First-principles data

Q: What does r²SCAN+D3(BJ) give for an isolated sheet of Br2CdCl2Zn [No. 8] (1 layer thick)?
A: The E_vac − E_CBM is 3.34 eV.

Q: What does HSE06@PBE give for the (010) surface of In2GaAl2P5 [Cm] (8.0 Å film)?
A: The E_vac − E_CBM is 3.79 eV.

Task: estimate the PBE result for a (11-20)-oriented AlAsInSb surface [No. 160] (6.6 Å thick film).
Answer: E_vac − E_CBM 4.57 eV

Q: What does PBE+SOC give for the (110) facet of KI (potassium iodide) [No. 221] (15.4 Å thick film)?
A: The E_vac − E_CBM is 1.55 eV.
When KI (Fm-3m) is measured, the electron affinity is 1.1 eV.

Task: estimate the LAK result for a (001)-oriented AlN3Sc2 surface [No. 71] (9.2 Å thick film).
Answer: E_vac − E_CBM 2.40 eV

Q: What does LDA give for an isolated sheet of CdO4Sn3 [No. 38] (1 layer thick) (remark: doubtful)?
A: The E_vac − E_CBM is 4.03 eV.

Task: estimate the PBE result for an isolated sheet of HfSTe (biaxially strained in-plane by +2%).
Answer: E_vac − E_CBM 4.60 eV

Q: What does HSE06 give for a (010)-oriented AlAsGa2Sb2 surface [No. 44] (4.3 Å thick film)?
A: The E_vac − E_CBM is 3.60 eV.

Task: estimate the rVV10 result for an isolated sheet of MoSSe [No. 156] (1 layer thick) (remark: doubtful).
Answer: E_vac − E_CBM 3.89 eV

Task: estimate the PBEsol result for the (0001) surface of beta-Si3N4 [P63/m] (5.8 Å film).
Answer: E_vac − E_CBM 3.93 eV
Experiment gives Si3N4 (amorphous) an electron affinity of 2 eV.

Q: What does PBEsol+D3 give for a (010)-oriented AlAs2Ga2Sb surface [No. 8] (6.3 Å thick film)?
A: The E_vac − E_CBM is 4.71 eV.

Task: estimate the LDA result for an isolated sheet of Bi2SSeTe [No. 160] (2-layer stack) (remark: doubtful).
Answer: E_vac − E_CBM 5.43 eV

Q: What does PBEsol+U give for the (010) facet of TiSiO4 (titanium orthosilicate) [No. 65] (15.7 Å thick film)?
A: The E_vac − E_CBM is 6.14 eV.

Q: What does HSE06@PBE give for a (100)-oriented Cl4MgNa2 surface [No. 55] (17.2 Å thick film)?
A: The E_vac − E_CBM is 2.54 eV.

Q: What does PBE+D3(BJ) give for the (110) facet of orthorhombic tridymite (silicon(IV) oxide) [No. 20] (4.4 Å thick film)?
A: The E_vac − E_CBM is 3.01 eV.
Experiment gives SiO2 (amorphous) an electron affinity of 0.9 eV (298 K).

Task: estimate the revPBE result for an isolated sheet of SSeW (remark: doubtful).
Answer: E_vac − E_CBM 3.15 eV

Task: estimate the PBE result for a (100)-oriented rutile titanium(IV) oxide surface [No. 136] (4.6 Å thick film).
Answer: E_vac − E_CBM 4.75 eV
As measured, TiO2 (rutile, P42/mnm) has an electron affinity of 4 eV.

Task: estimate the WC result for a (100)-oriented BCT-zinc monoxide surface (8.3 Å thick film).
Answer: E_vac − E_CBM 4.47 eV
When ZnO (phase not stated) is measured, the electron affinity is 4.1 eV (from conduction band level relative to vacuum).

Q: What does PBEsol+D3(BJ) give for a sheet of GaAlO3 (remark: doubtful)?
A: The E_vac − E_CBM is 6.90 eV.

Task: estimate the PBE+D3(BJ) result for a (11-20)-oriented Al3As3GaP surface [No. 160] (4.0 Å thick film).
Answer: E_vac − E_CBM 3.51 eV

Task: estimate the HSE06@PBE result for an isolated sheet of Ga3SSe2 [No. 8] (2-layer stack).
Answer: E_vac − E_CBM 3.62 eV

Q: What does revPBE+D3(BJ) give for an isolated sheet of Sb2Te3 (antimony tritelluride) [No. 62] (1 layer thick)?
A: The E_vac − E_CBM is 3.79 eV.

Q: What does r2SCAN give for a (110)-oriented zinc-blende boron monoarsenide surface (8.5 Å thick film)?
A: The E_vac − E_CBM is 4.71 eV.

Task: estimate the r²SCAN+D4 result for a (10-10)-oriented wurtzite magnesium telluride surface [No. 186] (16.0 Å thick film).
Answer: E_vac − E_CBM 3.13 eV

Q: What does PBEsol give for the (111) surface of Mg3P2 [Pn-3m] (6.9 Å film)?
A: The E_vac − E_CBM is 2.91 eV.

Q: What does PBEsol give for a (010)-oriented AlGaInN3 surface [No. 8] (9.8 Å thick film)?
A: The E_vac − E_CBM is 4.10 eV.

Task: estimate the HSE06 result for a (110)-oriented zinc-blende aluminum monophosphide surface [No. 216] (9.7 Å thick film).
Answer: E_vac − E_CBM 4.60 eV

Task: estimate the PBEsol+D3(BJ) result for an isolated sheet of GaInSe2 [No. 160] (2-layer stack) (remark: doubtful).
Answer: E_vac − E_CBM 4.13 eV

Q: What does r2SCAN give for the (11-20) surface of In2NP [P3m1] (3.9 Å film)?
A: The E_vac − E_CBM is 3.66 eV.

Task: estimate the PBE result for a (10-10)-oriented AsIn6P2Sb3 surface [No. 157] (6.7 Å thick film).
Answer: E_vac − E_CBM 4.24 eV

Task: estimate the PBE result for the (001) surface of CaF2 [Pnma] (13.9 Å film).
Answer: E_vac − E_CBM 1.02 eV

Task: estimate the PBE result for the (10-10) surface of CsInI2 [P-3m1] (4.5 Å film).
Answer: E_vac − E_CBM 2.77 eV